Simulation summary

At the r2SCAN level, Ag₃Ge₅P₆ (space group I-43m) shows a theoretical density of 5.21 g/cm³, an energy above the lowest-energy combination of other phases of -13 meV/atom and an atomisation energy per atom of 3.50 eV/atom.

At the r2SCAN level, ErFe₃Ge₂ (space group P6₃/mmc) shows a theoretical density of 8.51 g/cm³, an energy above the lowest-energy combination of other phases of 21 meV/atom and a total density of states (TDOS) at EF of 0.59 per eV per atom.

At the r²SCAN+rVV10 level, Pb₁₅SbSe₁₆ (space group Im-3m) shows a theoretical density of 8.11 g/cm³, an energy above the lowest-energy combination of other phases of 27 meV/atom, an atomisation energy per atom of 3.51 eV/atom and a total density of states (TDOS) at EF of 0.19 per eV per atom.

Measurements on S3SiTl2 (P-1) find a density of 5.62 g/cm³ (triclinic, experimental density). At the r²SCAN+rVV10 level, S₃SiTl₂ (space group P-1) shows a theoretical density of 5.71 g/cm³, an energy above the lowest-energy combination of other phases of -11 meV/atom and an atomisation energy per atom of 3.82 eV/atom.

According to r2SCAN, AsNdRh₂ (space group Cmcm) has a theoretical density of 9.33 g/cm³, an energy above the lowest-energy combination of other phases of -17 meV/atom and a total density of states (TDOS) at EF of 0.47 per eV per atom.

At the r2SCAN level, Ho2NiIn (space group P4/mmm) shows a theoretical density of 9.45 g/cm³, an energy above the lowest-energy combination of other phases of 42 meV/atom and a total density of states (TDOS) at EF of 0.50 per eV per atom.

According to r2SCAN, Au₄Ga (space group P2₁/m) has a theoretical density of 16.39 g/cm³, an energy above the lowest-energy combination of other phases of 43 meV/atom, an atomisation energy per atom of 3.33 eV/atom and a total density of states (TDOS) at EF of 0.27 per eV per atom.

At the r²SCANh level, Cu₇In₈S₁₆Tl (space group P1) (ISPIN = 1) shows a theoretical density of 4.91 g/cm³.

Experiment gives Li2ZnSnS4 (phase not stated) a density of 3.173 g/cm³ (calculated from X-ray cell). At the r2SCAN level, Li2ZnSnS4 (space group Pc) shows a theoretical density of 3.16 g/cm³, an energy above the lowest-energy combination of other phases of -18 meV/atom and an atomisation energy per atom of 3.52 eV/atom.

According to r²SCAN+rVV10, AlZr3N2 (space group P63/mmc) has a theoretical density of 6.13 g/cm³, an energy above the lowest-energy combination of other phases of 75 meV/atom, an atomisation energy per atom of 6.68 eV/atom and a total density of states (TDOS) at EF of 0.47 per eV per atom.

At the r²SCAN0 level, Ca₂₃O₃₂ZnZr₄ (space group Amm2) shows a theoretical density of 3.62 g/cm³ and an energy above the lowest-energy combination of other phases of 33 meV/atom.

Measurements on Ca3O8P2 (phase not stated) find a cohesive energy of 7278 kJ/mol (298 K, enthalpy of atomisation at 298.15 K). Measurements on Ca3O8P2 (γ (tuite structure), R-3m) find a density of 3.469 g/cm³ (synthetic, X-ray density). According to r2SCAN, gamma-Ca₃O₈P₂ (ISPIN = 1) has a theoretical density of 3.48 g/cm³ and an atomisation energy per atom of 5.87 eV/atom.

According to r2SCAN, As₂CaRu₂ (space group I4/mmm) has a theoretical density of 7.19 g/cm³, an energy above the lowest-energy combination of other phases of -85 meV/atom, an atomisation energy per atom of 4.82 eV/atom and a total density of states (TDOS) at EF of 0.27 per eV per atom.

In the lab, BF4Na (Cmcm) shows a density of 2.511 g/cm³ (ferruccite, calculated from X-ray cell). According to r²SCAN+rVV10, orthorhombic BF₄Na has a theoretical density of 2.70 g/cm³, an energy above the lowest-energy combination of other phases of -201 meV/atom and an atomisation energy per atom of 5.04 eV/atom.

According to r2SCAN, La3V2N6 (space group I4/mmm) has a theoretical density of 6.58 g/cm³, an energy above the lowest-energy combination of other phases of -141 meV/atom, an atomisation energy per atom of 6.06 eV/atom and a total density of states (TDOS) at EF of 0.25 per eV per atom.

At the r2SCAN level, GeTa₂V₃ (space group P6₃/mmc) shows a theoretical density of 10.90 g/cm³, an energy above the lowest-energy combination of other phases of 18 meV/atom, an atomisation energy per atom of 5.92 eV/atom and a total density of states (TDOS) at EF of 1.14 per eV per atom.